DFT results

When an N atom (bonded to 5 Ti at 2.06 to 2.15 Å; 2.4 Å from the defect's centre; in the electrode's outer plane against the amorphous HfO2) at Al on Hf's site (2.4 Å into the amorphous HfO2 from the electrode's outer plane) in a stack of amorphous HfO2 and amorphous SiO2 between TiN(001) electrodes with 1.7 more O per nm² is calculated with r2SCAN ΔSCF (remark: atoms' shifts narrowly missed their lab check; one small model of the interface; includes a wider rearrangement of the stack), the N 1s binding energy relative to the Fermi level, calibrated to one measured line is 396.73 eV and the N 1s core-level shift relative to the mean binding energy inside the defect-free electrode is -0.45 eV.
When purple gold (AuAl2) is calculated with r2SCAN with spin–orbit coupling + Boltzmann transport (remark: the same calculation in r2SCAN missed its lab check), the ρph(295 K) is 6.84 micro-ohm cm, the ρph(373 K) is 8.94 micro-ohm cm and the ρph(673 K) is 16.6 micro-ohm cm.
We ran HSE06 on r2SCAN+rVV10 geometries on zinc blende AlN with Ca on 12.5% of the cation sites and Ti on 12.5% of the cation sites (stress-free, one quasi-random Al36Ca6Ti6N48 cell) (remark: not checked against measurements) and found that its valence-band-edge shift from the wurtzite phase, referenced to the anions is -0.22 eV and its shift of the conduction band minimum from its wurtzite-phase value, referenced to the anions is 0.13 eV.
When a vertical heterostructure of one ZrSe2 monolayer on one polar α-In2Se3-type Ga2Se3 monolayer (1×1 on 1×1 supercell, polar layer strained to match, on reversing its polarization from pointing away from ZrSe2 to pointing toward it) is calculated with HSE06 on r2SCAN+rVV10 geometries (remark: not checked against measurements), the change in valence band alignment (VBM of ZrSe2 referenced to the polar layer's VBM) is -1.325 eV, the variation of the conduction band offset (CBO), taken as ZrSe2 minus the polar layer is -1.345 eV and the change in the site-averaged electrostatic potential difference (ZrSe2 minus polar layer) is 1.272 V.
When the band of the bend of CH bonded to two C and Hf (mixed with the C-C stretch of CH bonded to two C and Hf; the 4th highest in wavenumber of 8 such; 3 modes per cell) at the reacting site after the step O-H* + Hf(MeCp)2Me(OMe) → O-Hf(MeCp)2(OMe)* + CH4 on hydroxylated α-Al2O3(0001), with 15.3 bridging OH per nm² (1.4 nm² cell) is calculated with r2SCAN+rVV10 (remark: not checked against measurements; the product may have lower forms), the IR intensity per cell from the dynamic dipole normal to the surface is 4.3 km/mol.
We ran DD-RSH-CAM on an interstitial chromium atom (Cr_{i}) in rhombohedral antimony tritelluride (R-3m) (remark: a lower state may be missing; a charge may not be stable; a further charge may be stable; this method missed its lab check) and found that its most positive stable charge is 2 e.
When a Zn atom (bonded to 5 O; to 4 O without the defect; 3.27 Å from the defect) at interstitial H (charge -1; as a hydroxyl; nearest metals Zn at 2.4 Å, Zn at 2.5 Å, In at 2.5 Å, Zn at 2.5 Å and In at 2.9 Å) in amorphous In-Ga-Zn oxide (In:Ga:Zn = 5:1:6) is calculated with HSE06 on r2SCAN geometries (remark: such values missed their lab check; a learned potential made the glass; metals trap two of the electrons, and in HSE06 such forms are almost never as stable as charge +1; includes a lasting rearrangement of the glass), the ⁶⁷Zn quadrupolar coupling constant C_Q is -18.9 MHz.
We ran HSE06 on an interstitial chlorine atom (Cl_{i}) in 4H-carborundum (P63mc) (remark: a lower state may be missing; a charge may not be stable; this method missed its lab check on levels) and found that its 0–0 transition energy for hole capture starting from charge state -1 is 2.91 eV, its relaxation energy E_rel (hole capture, initial charge -1) is 0.40 eV, its average phonon energy for hole capture in charge state -1 is 85 meV, its lower bound on the Huang–Rhys factor S for hole capture in charge state -1 is 4.7, its classical activation energy for non-radiative capture of a hole by the defect with charge -1 is 3.97 eV and its luminescence band maximum for radiative capture of a hole by the defect with charge -1 is 2.51 eV.
We ran ωB97M-V//ωB97X-D3(BJ) on gaseous Ta(NtBu)F3 (name: (tert-butylimido)trifluorotantalum) and found that its Ta 5d character of the excess-electron orbital in the relaxed anion is 56 %, its Ta 6s character of the excess-electron orbital in the relaxed anion is 28 %, its F 2p character of the excess-electron orbital in the relaxed anion is 7 %, its added-electron orbital character not attributable to occupied free-atom shells (geometry-optimized anion) is 4 % and its r.m.s. radius of the attached electron's orbital in the geometry-optimised anion is 1.7 Å.
We ran r2SCAN+rVV10//rev-vdW-DF2 on the reaction tmeda* → CH3N(CH3)CH2CHN(CH3)CH3* + H* on Al/Ni-terminated NiAl(110) (tmeda: tetramethylethylenediamine) (remark: not checked against measurements) and found that its energy of reaction with all species adsorbed separately is 0.08 eV.
When an isolated pair of neutral W and Os atoms (lowest electronic state found, head-on collision, by centre-of-mass energy) is calculated with scalar-relativistic Hartree-Fock (remark: not checked against measurements), the r_min(E = 300 eV) is 0.986 Å, the r_min(E = 1000 eV) is 0.762 Å and the r_min(E = 3000 eV) is 0.580 Å.
When the reaction Hf(OCH3)3* + F* + CH3OH(g) → Hf(OCH3)4* + HF(g) at a top Hf atom (originally bonded to 6 F) on HfF4(100) slab (periodic surface cell, 1.52 nm² in area) is calculated with r2SCAN+rVV10 (remark: not checked against measurements; a state may be metastable), the reaction energy for uptake of the ligand is 0.59 eV.
When an O atom (bonded to 2 In and 1 Ga; 3.14 Å from the defect) at interstitial H (charge +1; as a hydroxyl; nearest metals In at 2.4 Å, In at 2.8 Å, In at 2.8 Å, In at 2.9 Å and Ga at 3.0 Å) in amorphous In-Ga-Zn oxide (In:Ga:Zn = 4:1:1) is calculated with LAK on r2SCAN geometries (remark: such values missed their lab check; a learned potential made the glass), the ¹⁷O QCC (C_Q) is 4.93 MHz.
When the gas-phase ion-pair formation e⁻ + SnMe2(CF3) → SnMe2⁺ + CF3⁻ + e⁻ is calculated with PBE0-D3(BJ)//ωB97X-D3(BJ) (remark: not checked against measurements), the 0 K thermochemical limit for the reaction is 7.73 eV.
When SiF2I adsorbed on the (111) facet of CoSi2 with Si as the terminating layer is calculated with RPBE//rev-vdW-DF2 (remark: the same calculation in rev-vdW-DF2 missed its lab check), the formation energy referenced to gas-phase HF, SiH4, HI and H2 is -3.19 eV.
When Ga substituting for one Ru atom at a depth of 0.2 Å in Ru/Si-terminated RuSi(110) (CsCl structure) is calculated with rev-vdW-DF2 (remark: this method missed its lab check on pure metals), the ΔE_sub (Ga from GaH3(g) − 3/2 H2(g), Ru to Ru(s)) is -0.44 eV and the energy change on moving the impurity to this site from an equivalent site 4.2 Å below the surface is -2.12 eV.